First-principles data

HSE06 on r2SCAN geometries gives a Zn atom (bonded to 4 O; 2.99 Å from the defect) at interstitial H (charge -1; as a hydroxyl; nearest metals Zn at 2.4 Å, Zn at 2.5 Å, Zn at 2.7 Å, Zn at 2.8 Å and Zn at 2.8 Å) in amorphous In-Zn-O with In:Zn = 1:5 (remark: such values missed their lab check; a learned potential made the glass; it may ionize in a larger cell; metals trap two of the electrons, and in HSE06 such forms are almost never as stable as charge +1; the sign means little, as η is near 1) a QCC C_Q for Zn-67 of 16.8 MHz.
HSE06 on r2SCAN geometries predicts that a Zn atom (bonded to 4 O; 3.77 Å from the defect) at an O vacancy (charge +2; the missing O was bonded to 3 Zn; nearest metals Zn at 2.1 Å, Zn at 2.2 Å, Zn at 2.8 Å, Zn at 2.8 Å and Zn at 3.2 Å) in amorphous In-Zn oxide (In:Zn = 1:2) (remark: such values missed their lab check; a learned potential made the glass; the sign means little, as η is near 1) has a QCC C_Q for Zn-67 of -14.1 MHz.
r2SCAN meta-GGA predicts that a Zn atom (bonded to 4 O; 2.49 Å from the defect) at an O vacancy (charge 0; the missing O was bonded to 2 In and 1 Ga; nearest metals In at 1.5 Å, Ga at 1.7 Å, Zn at 2.5 Å, In at 2.7 Å and Ga at 3.0 Å) in low-density non-crystalline InGaZnO4 (mass density 4.75 g/cm³) (remark: such values missed their lab check; a learned potential made the glass; includes a lasting rearrangement of the glass; the sign means little, as η is near 1) has a QCC C_Q for Zn-67 of -16.0 MHz and a quadrupolar asymmetry of 0.97.
r2SCAN meta-GGA predicts that a Zn atom (bonded to 3 O; to 4 O without the defect; 2.36 Å from the defect) at an O vacancy (charge 0; the missing O was bonded to 3 Ga and 1 Zn; nearest metals Ga at 1.6 Å, Ga at 1.7 Å, Ga at 2.1 Å, Zn at 2.4 Å and Ga at 3.1 Å) in amorphous Ga-Zn-O with Ga:Zn = 1:2 (remark: such values missed their lab check; a learned potential made the glass) has a QCC C_Q for Zn-67 of 48.7 MHz and a quadrupolar asymmetry of 0.39.
r2SCAN meta-GGA predicts that a Zn atom (bonded to 4 O; 2.53 Å from the defect) at an O vacancy holding one H (charge -1; as H on metal; the missing O was bonded to 2 Ga and 1 Zn; nearest metals Ga at 1.8 Å, Ga at 1.8 Å, Zn at 2.4 Å, Zn at 3.0 Å and Zn at 3.3 Å) in amorphous Ga-Zn-O with Ga:Zn = 1:1 (remark: such values missed their lab check; a learned potential made the glass; metals trap two of the electrons) has a QCC C_Q for Zn-67 of -27.9 MHz and a quadrupolar asymmetry of 0.60.
LAK on r2SCAN geometries predicts that a Zn atom (bonded to 4 O; 3.79 Å from the defect) at an O vacancy holding two H (charge 0; as two H on metals; the missing O was bonded to 4 Zn; nearest metals Zn at 1.8 Å, Zn at 2.1 Å, Zn at 2.4 Å, Zn at 2.8 Å and Ga at 3.4 Å) in amorphous multicomponent oxide with In, Ga and Zn cations in a mole ratio of 1:3:6 (remark: such values missed their lab check; a learned potential made the glass) has a QCC C_Q for Zn-67 of 17.7 MHz.
r2SCAN meta-GGA predicts that a Zn atom (bonded to 3 O; to 4 O without the defect; 2.57 Å from the defect) at an O vacancy (charge +2; the missing O was bonded to 1 Ga and 3 Zn; nearest metals Zn at 2.2 Å, Ga at 2.2 Å, Zn at 2.2 Å, Zn at 2.6 Å and Ga at 3.2 Å) in amorphous In-Ga-Zn oxide (In:Ga:Zn = 2:1:3) (remark: such values missed their lab check; a learned potential made the glass; includes a lasting rearrangement of the glass) has a QCC C_Q for Zn-67 of 54.8 MHz and a quadrupolar asymmetry of 0.47.
r2SCAN meta-GGA predicts that a Zn atom (bonded to 4 O; 2.93 Å from the defect) at an O vacancy (charge +2; the missing O was bonded to 2 In and 2 Zn; nearest metals Zn at 2.3 Å, Zn at 2.4 Å, In at 2.5 Å, In at 2.6 Å and Zn at 2.9 Å) in amorphous In-Zn-O with In:Zn = 1:3 (remark: such values missed their lab check; a learned potential made the glass; the sign means little, as η is near 1) has a QCC C_Q for Zn-67 of -19.5 MHz and a quadrupolar asymmetry of 0.94.